aqueous conversion of [CuF3(H2O)]⁻ (square planar, doublet) to [CuF3(H2O)2]⁻ (square pyramidal, doublet), water in the balanced reaction taken as liquid; r²SCAN-D4/SMD//B3LYP-D4 with no outer waters (remark: not checked against measurements); standard-state Gibbs free energy change (25 °C) 3.5 kJ mol⁻¹
aqueous conversion of [MoO2(C9H6NO)(OH)(H2O)] (distorted octahedral, singlet, ligand bound by 1 phenolic O and 1 ring N) to [MoO2(C9H6NO)(OH)] (trigonal bipyramidal, singlet, ligand bound by 1 phenolic O and 1 ring N), balanced by liquid water; ligand, in any protonation state: 8-hydroxyquinolinate; LC-ωPBE-D3(BJ)/SMD//B3LYP-D4 with no outer waters (remark: not checked against measurements); standard-state Gibbs free energy change (25 °C) -2.6 kJ mol⁻¹
aqueous conversion of [Co(HO2)(H2O2)(O2)(H2O)3] (octahedral, quintet, ligand bound by 2 O and 1 OH, protonated at O ×2 and coordinated O) to [Co(HO2)3(H2O)3] (octahedral, singlet, ligand bound by 3 O, protonated at O ×3), balanced by liquid water; ligand, in any protonation state: peroxide; ωB97M-V/SMD//B3LYP-D4 with no outer waters (remark: not checked against measurements; a ligand is largely a radical, so the oxidation state is only formal); standard-state Gibbs free energy change (25 °C) 35.1 kJ mol⁻¹
aqueous conversion of [Mn(C2H7NO)(H2O)4]²⁺ (octahedral, sextet, ligand bound by 1 alcohol OH and 1 amine N, protonated at coordinated alcohol O) to [Mn(C2H7NO)(H2O)3]²⁺ (trigonal bipyramidal, sextet, ligand bound by 1 alcohol OH and 1 amine N, protonated at coordinated alcohol O), balanced by liquid water; ligand, in any protonation state: ethanolamine; LC-ωPBE-D3(BJ)/SMD//B3LYP-D4 with no outer waters (remark: not checked against measurements); standard-state Gibbs free energy change (25 °C) 10.1 kJ mol⁻¹
aqueous conversion of [YCl2(H2O)6]⁺ (dodecahedral, singlet) to [YCl2(H2O)5]⁺ (capped trigonal prismatic, singlet), water in the balanced reaction taken as liquid; r²SCAN-D4/SMD//B3LYP-D4 with no outer waters (remark: not checked against measurements); standard-state Gibbs free energy change (25 °C) 7.5 kJ mol⁻¹
aqueous conversion of [La(C2O4)(H2O)7]⁺ (capped square antiprismatic, singlet, ligand bound by 2 carboxyl O) to [La(C2O4)(H2O)8]⁺ (tricapped trigonal prismatic, singlet, ligand bound by 1 carboxyl O), balanced by liquid water; ligand, in any protonation state: oxalate; LC-ωPBE-D3(BJ)/SMD//B3LYP-D4 with no outer waters (remark: not checked against measurements); standard-state Gibbs free energy change (25 °C) 34.4 kJ mol⁻¹
the aqueous conversion of [Ga(C3H3O4)(H2O)5]²⁺ (octahedral, singlet, ligand bound by 1 carboxyl O, protonated at carboxyl O) to [Ga(C3H3O4)(H2O)4]²⁺ (octahedral, singlet, ligand bound by 2 carboxyl O, protonated at carboxyl O), balanced by liquid water; ligand, in any protonation state: malonate; PBE0-D3(BJ)/SMD//B3LYP-D4 with no outer waters (remark: not checked against measurements); standard-state Gibbs free energy change (25 °C) 6.7 kJ mol⁻¹
aqueous conversion of [Zn(CH3O3S)(H2O)5]⁺ (octahedral, singlet, ligand bound by 1 sulfuryl O) to [Zn(CH3O3S)(H2O)4]⁺ (trigonal bipyramidal, singlet, ligand bound by 1 sulfuryl O), balanced by liquid water; ligand, in any protonation state: methanesulfonate; LC-ωPBE-D3(BJ)/SMD//B3LYP-D4 with no outer waters (remark: not checked against measurements); standard-state Gibbs free energy change (25 °C) 4.3 kJ mol⁻¹